First-principles data

With HSE06, we obtain for H1 N2 Sr2 (C2/c) (remark: doubtful: the k-mesh, or the interpolation on it, may be too coarse) an electronic density of states near the Fermi level (within about 0.2 eV) of 0.176 states/eV per atom. Calculations on Se6 Sn2 Ti1 (C2/m) with SCAN yield an electronic density of states near the Fermi level (within about 0.2 eV) of 0.118 states/eV per atom. Calculations on Nb2 Ta1 (Cmmm) with HSE06 yield an electronic density of states near the Fermi level (within about 0.2 eV) of 1.160 states/eV per atom. Calculations on Ca1 Cr1 F6 (R-3m) with PBEsol+SOC yield an electronic density of states near the Fermi level (within about 0.2 eV) of 0.788 states/eV per atom, a max. atomic spin moment ms of 1.917 μB and a maximum on-site orbital magnetic moment (absolute value) of 0.124 μB. Calculations on Nb6 Ta1 Ti1 (Amm2) (on the lattice of TiTaW6) with SG4 yield an electronic density of states near the Fermi level (within about 0.2 eV) of 1.415 states/eV per atom. With r²SCAN+SOC, we obtain for Mo5 V3 (Im-3m) an electronic density of states near the Fermi level (within about 0.2 eV) of 0.519 states/eV per atom. With r²SCAN+SOC, we obtain for Au1 Mo1 Zr2 (P4/mmm) (+1.5% shear strain between [100] and [001]) an electronic density of states near the Fermi level (within about 0.2 eV) of 0.749 states/eV per atom, an average band velocity magnitude at EF of 3.863 10⁵ m/s, a strain energy per atom of 0.279 meV per atom and a shearing stress of 0.394 GPa. Calculations on Y2Au3Zn (R-3m) with HSE06 yield an electronic density of states near the Fermi level (within about 0.2 eV) of 0.511 states/eV per atom. Calculations on Al2 Cu1 Se4 (I-42m) with HSE06 yield an electronic density of states near the Fermi level (within about 0.2 eV) of 0.423 states/eV per atom. With LDA, we obtain for Ba2 Cu1 O3 (Immm) (+1% uniaxial strain along [001]) an electronic density of states near the Fermi level (within about 0.2 eV) of 0.120 states/eV per atom. Calculations on ordered In0.5Al0.5Ge (P4/mmm) (on the lattice of InAlSn2) with LDA yield an electronic density of states near the Fermi level (within about 0.2 eV) of 0.419 states/eV per atom and an average band velocity magnitude at EF of 9.632 10⁵ m/s. With PBEsol, we obtain for A15 V3Au (+0.8% biaxial strain in the (110) plane) an electronic density of states near the Fermi level (within about 0.2 eV) of 1.753 states/eV per atom, a strain energy per atom of 1.556 meV per atom and an average in-plane stress (tensile positive) of 2.301 GPa. With LDA, we obtain for titanium arsenide (P63/mmc) an electronic density of states near the Fermi level (within about 0.2 eV) of 0.414 states/eV per atom. Calculations on Ti6TeSe3 (Amm2) with r²SCAN+rVV10 yield an electronic density of states near the Fermi level (within about 0.2 eV) of 0.450 states/eV per atom. With r²SCAN+SOC, we obtain for Cu2SnTe3 (Imm2) (+3% biaxial strain in the (010) plane) an electronic density of states near the Fermi level (within about 0.2 eV) of 0.126 states/eV per atom, a strain energy per atom of 14.69 meV per atom and an average in-plane stress (tensile positive) of 2.641 GPa. With vdW-DF-cx, we obtain for InAs (P4/nmm) (remark: doubtful) an electronic density of states near the Fermi level (within about 0.2 eV) of 0.205 states/eV per atom.